transition-state theory on optB88-vdW//r²SCAN+rVV10 gives HfCl4 adsorbed on a full inhibitor layer of N,N-dimethylaniline (bound by PhNMe2 → C8H10N* + ½ H2; 1.9 per nm²), less one molecule per cell, on bare Ru(0001) surface (cell footprint 1.57 nm², gas pressure set to 10 Pa) (remark: not checked against measurements; with estimated vibrations) a lg θ_eq for molecular adsorption at 250 °C, with no reactions considered of 0.0.
PBEsol predicts that Si-doped t-ZrO₂ (P42/nmc, 18.8% Si on cation sites) (fully relaxed Zr₂₆Si₆O₆₄ supercell, one special quasi-random structure) (remark: not checked against measurements; the tetragonal cell is distorted, and is tetragonal only on average) has a calculated energy band gap (counting any defect levels) of 3.67 eV.
rev-vdW-DF2 predicts that O₂ on Si-terminated h-MoSi₂(10-11) has a shortest adsorbate-to-substrate O–Si bond distance of 1.69 Å and a length of the O–O bond in the adsorbed state of 1.52 Å.
RPBE + transition-state theory with r²SCAN vibrations predicts that the Zr self-interstitial in ZrAl intermetallic (Cmcm, #63) (remark: the same calculation in r2SCAN missed its lab check on diffusion in compounds; its lowest form is Zr on Al's site plus Al interstitial) has a log10 D_d ∥ a (defect diffusivity in cm²/s, T = 300 °C) of -13.0.
RPA@PBEsol//r²SCAN+rVV10 gives CO on hydroxylated α-Al₂O₃(0001) with 15.3 bridging OH per nm² (adsorbed without dissociation, 0.73/nm²) (remark: not checked against measurements) an adsorption energy (negative if bound) of -0.09 eV.
optB88-vdW//rev-vdW-DF2 predicts that the NO(a) → N(a) + O(a) dissociation step on the Al-terminated Al₃Ta(110) facet (remark: the same calculation in rev-vdW-DF2 missed its lab check) has an E_a from the adsorbed reactant of 0.24 eV.
r2SCAN predicts that C on O's site next to Ta on Hf's site in monoclinic HfO2 (P21/c) (charge +2, at a 3-fold site of O, C1 symmetry) has a C-O bond distance at the defect site of 1.449 Å and a net spin magnetic moment of 1 μB.
HSE06 predicts that Pd_W in free-standing monolayer 2H-WS₂ (remark: a hybrid suits the metal reservoir poorly; a lower bound, as the guest's own compounds aren't counted; not checked against measurements) has a neutral defect formation energy (W-rich, Pd from fcc Pd) of 5.14 eV and a neutral defect formation energy (S-rich, Pd from fcc Pd) of 2.40 eV.